First-principles data

formula & space group & case & theory & remark & result & measured \\
\hline
MnAl & Pm-3m & - & PBEsol+U & - & electronic density of states near the Fermi level (within about 0.2 eV) 1.023 states/eV per atom; average Fermi velocity 2.632 10⁵ m/s; DOS spin polarization near E$_{F}$ -82.85 %; largest atomic spin magnetic moment 1.837 μB & MnAl (τ, P4/mmm): ordered moment 1.94 μB (for Mn) \\
Sb$_{2}$S$_{3}$ & R-3m & -0.5% equibiaxial strain in (0001) & LDA (VWN) & doubtful: the gap is so narrow that the bands may be crossed or inverted & calculated lowest direct bandgap 0.142 eV & unstrained Sb2S3 (Pnma): smallest direct gap 1.72 eV (single crystal, direct, optical absorption) \\
Pb$_{2}$ZrTiO$_{6}$ & P4/mmm & - & DFT (LDA) & - & directional harmonic mean hole mass ⟨1/m$_{h}$*⟩⁻¹ 0.431 m0 & - \\
Ag$_{3}$AuCu$_{2}$Sn$_{2}$ & Amm2 & at 10 GPa & MACE-MPA-0 (machine-learned potential) & - & mean atomic volume 16.3 Å^3/atom & - \\
α-quartz SiO$_{2}$ & P3$_{2}$21 & at 1.5 GPa & DFT (LDA) & - & change in cell volume -3.883 % & - \\
SnTiI$_{8}$ & P2 & - & MS2 & doubtful & directional harmonic mean hole mass ⟨1/m$_{h}$*⟩⁻¹ 0.714 m0 & - \\
SnZnO$_{2}$ & Cm & at 12 GPa & DFT-HSE06 & - & calculated bandgap 1.47 eV & - \\
Cd₆SeSTe₄ & P3 & - & DFT-r2SCAN & - & directional harmonic mean hole mass ⟨1/m$_{h}$*⟩⁻¹ 0.253 m0 & - \\
PdIn$_{2}$ & Immm & - & PET-OMat-S (machine-learned potential) & - & formation energy per atom -0.27 eV atom⁻¹ & - \\
ZrTi$_{3}$O$_{8}$ & Cmmm & shear strain of +4.5% between the [100] and [010] directions & GFN1-xTB (tight binding) & doubtful & average electron effective mass 1.64 m0 & - \\
WReS$_{4}$ & P2$_{1}$/m & at 1 GPa & LAK & - & electronic density of states near the Fermi level (within about 0.4 eV) 0.286 states/eV per atom & - \\
In4AlAs5 & I-4 & - & DFT-PBE & - & formation energy per atom -0.29 eV atom⁻¹ & - \\